DFT results

- bare, distorted (100) surface of cubic TaN, surface Ta atom (bonded to 5 N, and to Cl of the adsorbate; 0.7 Å below the adsorbate-free surface's top heavy atom; one of 2 alike) beside intact adsorbed TaCl5, areal coverage of 0.65 per square nanometer: PBEsol ΔSCF on r²SCAN+rVV10 geometries (remark: its lab check passed, but had no case like this; the thin slab distorts; the surface is metastable, as it has a lower form; the slab is probably too thin, so it may be 0.4 eV off) XPS chemical shift of Ta 4f7/2 from the substrate component 0.02 eV